compound, symmetry, system, theory, result
trigonal Li2HfP2, P-3m1, -, r²SCAN+rVV10, cell volume per atom 16.6 Å³ per atom
rhombohedral PdAu3Be4, R3, -, PBEsol with the coupling to phonons, γ 8.16 mJ/(mol K²)
triclinic LaCu3FeHfTi2O12, P-1, -, r²SCAN+U, magnetic moment 0.10 μB/atom
orthorhombic Nd2ReC2, Pnma, -, r2SCAN meta-GGA, bulk resistivity at room temperature 66.8 μΩ-cm
rhombohedral MnFeAl4N6, R3m, -, r2SCAN meta-GGA, ρ 3.95 g/cm3; E_hull (compound itself excluded from the hull) 57 meV atom⁻¹; E_coh per atom 5.40 eV atom⁻¹; total DOS at the Fermi energy 0.14 per eV per atom
Na4SrFe3(PO4)4, Pm, -, r²SCAN+U, heat of formation -2.43 eV atom⁻¹
hexagonal TmGeO(10-10) surface, P6_3mc, -, r2SCAN meta-GGA, work function φ 3.88 eV
cubic Zn3MnO4, P-43m, -, r²SCAN+U, bulk modulus B 142 GPa
K7GeO4(PO4), P21, compare: mixture, DFT-LDA, calculated Eg (LDA) 3.35 eV
TiSi2-type TiGe2, -, -, r2SCAN meta-GGA, width of the hyperbolic energy window 0.00 eV; C* (CIE L*C*h) 3; lightness index L* 77; CIE a* 0.00; b* component in CIE L*a*b* color space -3; lowest plasma energy ħω_p over all polarisations 4.89 eV
TiTa2O3, P4/mmm, -, r²SCAN+U, cell volume per atom 12.0 Å³ per atom
HfReB4, Pbam, -, r2SCAN meta-GGA, cell volume per atom 9.6 Å³ per atom